Simulation summary

CeEr3S6 (P21/m)
functional: r²SCAN
local magnetic moment on Ce excluding the Er 4f moments: 0.99 μB